Simulation summary

Q: What does RPBE//rev-vdW-DF2 give for the reaction MoO2(CH3)I* + H* → MoO2I* + CH4* on the Mo(110) surface (remark: this method puts whole depositions too far uphill; a bond is so stretched that an adsorbate may be little more than its pieces)?
A: The energy change of the surface reaction, each species adsorbed on its own is -0.25 eV.

Q: What does r2SCAN+rVV10 give for the reaction O-H* + AsH3 → O-AsH2* + H2 on amorphous SiO2 film surface with an areal OH density of 4.1/nm² (1.45 nm² supercell) (remark: not checked against measurements; one patch of a glass that a learned potential made; the slab has a lower form)?
A: The energy of the adsorbed products relative to the separated reactants is 0.22 eV, the reaction energy between isolated reactants and isolated products is 0.31 eV and the by-product desorption energy is 0.09 eV.

Q: What does r2SCAN+rVV10//rev-vdW-DF2 give for the dissociation step *CH2C(C)C(CHC)CHCHCC → *CCHCCHCHCC + *CH2CC on the (10-11) facet of Ru (remark: not checked against measurements)?
A: The energy change of the surface reaction, each species adsorbed on its own is -0.63 eV.